wurtzite AlN [No. 186], Li_Al center, charge +1, spin 3/2, about C3v symmetry, nucleus: Al with 4 N at 1.87 to 1.90 Å, 1.9 Å from the atom with the most spin, mean of 6 alike
functional: DD-PBE0 on HSE06 geometries
remark: the isotropic part lacks core polarization
isotropic hyperfine parameter a for ²⁷Al: -8.83 MHz
²⁷Al anisotropic hyperfine constant b (A∥ = a + 2b): 0.39 MHz

α-Al2O3 [R-3c], Sc on Al's site, charge -1, spin 1/2, about C1 symmetry, nucleus: Al with 6 O at 1.84 to 2.00 Å, 2.84 Å from the atom with the most spin, mean of 2 alike
functional: PBEsol on HSE06 geometries
remark: the isotropic part lacks core polarization
isotropic hyperfine parameter a for ²⁷Al: 30.9 MHz
²⁷Al anisotropic hyperfine constant b (A∥ = a + 2b): 0.38 MHz